Simulation summary

Within r2SCAN-D4//ωB97X-D3(BJ), the gas-phase dissociative ionization e⁻ + SiI(OMe)2 → Si(OMe)2 + I⁺ + 2 e⁻ (remark: not checked against measurements) is found to have a thermochemical threshold energy at 0 K of 12.01 eV.
Within B2GP-PLYP-D3(BJ)//ωB97X-D3(BJ), the gas-phase ion-pair formation e⁻ + Si(tBu)F3 → SiF3⁻ + tBu⁺ + e⁻ (remark: not checked against measurements) is found to have a thermochemical threshold energy at 0 K of 8.26 eV.